Within DFT (LDA), a Na atom occupying a Zn lattice site in ilmenite-type SnZnO3 [R-3, rhombohedral] (1/8 substitution) is found to have a total magnetization of the cell of 0.998 μ_B and a largest single-site spin moment (m_max) of 0.039 μ_B.
AgCsCl2 [P4/nmm, tetragonal] was studied in DFT-HSE06, where its calculated widest band gap in the vicinity of the Fermi level equals 3.570 eV and its calculated occupied-unoccupied gap equals 3.570 eV. As measured, AgCsCl2 (Cmcm) has an optical gap of 4.38 eV (powder, indirect, microcrystals grown with NaCl additive (Na/Ag = 0.5), Tauc plot).
Within DFT (LDA), neutral interstitial Cu in VCl3 [P-31m, trigonal] (in the vanadium-rich limit, using a cell of 24 atoms) (remark: doubtful: it includes the strain energy of another functional's geometry) is found to have a ΔE_f of 0.64 eV.
Pb4S2SeTe(100) [C2/m, monoclinic] (14.0 Å slab) was studied in HSE06@PBE, where its calculated direct gap E_g,dir equals 1.800 eV.
Within r2SCAN+SOC, In3GaZn8La3 [P-1, triclinic] (dopant pair: middle) (remark: doubtful: it includes the strain energy of another functional's geometry) is found to have a pair association energy (negative favors association) of 0.036 eV.
Co2RuGeSi2(110) [P4mm, tetragonal] (4.1 Å slab) was studied in DFT-PBEsol, where its workfunction equals 5.03 eV.
Within r2SCAN+SOC, N substituting for C (site 5 of 6) in TiMo3Si2C6 [P3m1] (1 in 24) (remark: doubtful: the cells may differ in a second way, such as a distortion that only some of them made, so their differences needn't come from the stated change) is found to have a D(E) averaged from about 0.4 eV below to about 0.4 eV above E_F of 0.397 states/eV per atom.
Pd8PtAs2(110) [C2/m, monoclinic] (3.8 Å slab) was studied in DFT-HSE06, where its D(E) averaged from about 0.2 eV below to about 0.2 eV above E_F equals 0.430 states/eV per atom.
A P atom occupying a Se lattice site in Hg3Se2Cl2 [I213, cubic] (1/8 substitution) was studied in DFT-r2SCAN (remark: doubtful: it includes the strain energy of another functional's geometry), where its substitutional energy equals 1.73 eV.
An Ir atom occupying a Pt lattice site in L12 Pt3Cr [Pm-3m, cubic] (1/24 substitution) was studied in r2SCAN+rVV10 (remark: doubtful: it includes the strain energy of another functional's geometry), where its substitutional energy equals 0.24 eV.
Al3PdNb2 [P63/mmc, hexagonal] was studied in DFT (LDA), where its D(E) averaged from about 0.4 eV below to about 0.4 eV above E_F equals 0.453 states/eV per atom.
Within vdW-DF3-opt2, a neutral Au vacancy in ScIrAu2 [P4/mmm] (32-atom cell) is found to have a D(E) averaged from about 0.4 eV below to about 0.4 eV above E_F of 0.245 states/eV per atom.
A neutral Sb vacancy (site 4 of 4) in In6AlSb7 [I-4m2] (28-atom cell, from the pure elements) was studied in N12 (remark: doubtful: it includes the strain energy of another functional's geometry), where its ΔE_f equals 2.03 eV.
Within r2SCAN+D3(BJ)-ATM, PdPt3Se8 [R-3m, rhombohedral] is found to have an atomic volume of 22.7 Å³ per atom.
Within DFT-HSE06, BaO(10-10) [P63/mmc, hexagonal] (7.8 Å slab) is found to have a calculated direct gap E_g,dir of 2.749 eV. Experimentally, bulk BaO (NaCl type, Fm-3m) has a smallest direct gap of 3.98 eV (single crystal, 2 K, direct gap at X point).
Within HSE12s, BiSc3Te2(001) [Immm, orthorhombic] (18.6 Å slab) is found to have a calculated band gap of 0.00 eV.
TaRb2CsS2Se2 [Fmm2, orthorhombic] was studied in DFT-r2SCAN, where its formation energy equals -1.43 eV/atom.
Ge substituting for As in Zn2Si2P3As [C2] (1 in 4) was studied in PBEsol+U (remark: doubtful), where its total magnetization of the cell equals 0.071 μ_B and its largest single-site spin moment (m_max) equals 0.018 μ_B.
ZnNiTi4 [P4/mmm, tetragonal] was studied in WC, where its calculated band gap equals 0.00 eV.
An Al atom occupying a Si lattice site (site 3 of 5) in ordered Sn0.1875Si0.3125Ge0.5 [Pm, monoclinic] (1/10 substitution) was studied in DFT-HSE06 (remark: doubtful: it includes the strain energy of another functional's geometry), where its substitutional energy equals 0.03 eV.
A neutral N interstitial in Ti2Al5 [P-1] (28-atom cell, Al-rich) was studied in DFT-PBEsol, where its ΔE_f equals -1.86 eV.
A neutral Hf antisite on the Zr site (site 1 of 5) in NbZr5HfN7 [R3m, rhombohedral] (42-site supercell) was studied in DFT-r2SCAN, where its average outward displacement of the defect's nearest neighbors equals -0.048 Å and its maximum displacement of a host atom from its unrelaxed position equals 0.067 Å.
Within PET-MAD-S 1.6+D3(BJ) (machine-learned potential), Hf2PtSe4Te2 [Cm] is found to have an atomic volume of 25.5 Å³ per atom.
A slab cut parallel to the (11-20) plane of Zr4CSb2As (thickness t ≈ 7 Å) was studied in DFT-PBEsol, where its D(E) averaged from about 0.2 eV below to about 0.2 eV above E_F equals 0.641 states/eV per atom.